[HSE] Ba2SiTe4 [P2_1/m]: computed lowest direct bandgap = 1.83 eV
[r2SCAN+U] Ca3Co16AlO32 [C2] (remark: the magnetic order is undecided): maximum on-site magnetic moment = 1.86 Bohr magnetons, saturation magnetic polarisation Js = 0.06 T
[HSE] Sr3(BO3)2 [R-3c]: smallest vertical energy difference, up to 5 eV, between the electron band and the next band near the conduction band edge in HSE06 = 1.20 eV
[r²SCAN] intermetallic BaCuGa [P-6m2]: rigidity modulus = 10 GPa, Young's modulus = 28 GPa
[r2SCAN+rVV10] magnesium cadmium sulfide (Mg3CdS4) [Cmmm], (100) face: surface energy per unit area = 0.61 J m⁻²
[r²SCAN] magnesium palladium silicide (MgPd72Si23) [P1]: D_calc = 9.92 g/cm^3, E_compound − E_competing phases = 7 meV per atom, cohesive energy of the solid = 4.81 eV/atom, density of states at the Fermi level = 0.22 per eV per atom
[a fit to the RPA's screening (on r2SCAN's bands)] zinc indium sulfide (Zn5In2S8) [C2]: inverse screening length μ = 1.25 Å⁻¹
[r²SCAN] Cu16Fe7ScSn8Se32 [I-42m] (remark: the magnetic order is undecided): net magnetic moment μ = 0.06 μB/atom